Simulation summary

LDA predicts that the (11-20) surface of InGa3AsSb3 (R3m) (4.3 Å film) has an ionization energy of 5.06 eV.
PBEsol predicts that the (1 1 0) facet of cubic MnIrCoAl (F-43m) (t_film = 8.3 Å) has a density of states within about 0.2 eV of the Fermi level of 0.919 states/eV per atom, a spin polarisation near the Fermi level of 29.51 % and a largest spin moment on one atom of 3.296 μB.
PBEsol predicts that a neutral Cs interstitial in CsK2CoO2 (I4/mmm) (30-atom cell) has a net spin moment of the cell of 9 μB and a largest spin moment on one atom of 1.589 μB.
PET-OMAD-S (machine-learned potential) predicts that rhombohedral Zr2GaC (R-3m) has a volume of 16.5 Å³/atom.